DFT results

protactinium americium oxide (Pa4AmO10) (R-3m) was studied in r2SCAN meta-GGA, where its D(E_F) equals 0.50 per eV per atom.
Within r2SCAN meta-GGA, strontium platinum germanide (Sr3Pt8Ge) (R3m) is found to have an imaginary part of the dielectric constant due to interband transitions at 3 eV of 12 and an imaginary part of the dielectric constant due to interband transitions at 5 eV of 5.9.
Within r2SCAN meta-GGA, SnNb4B2P (P-6m2) is found to have a spectral position of the reflectivity minimum of 410 nm and a R at the reflectance dip of 45 %.
Within r2SCAN meta-GGA, scandium rhodium silicide (Sc3Rh2Si4) (Pnma) is found to have a mean Bader effective charge Q_B of Sc of 1.56 e, a mean Bader effective charge Q_B of Rh of -1.42 e and a mean Bader effective charge Q_B of Si of -0.46 e.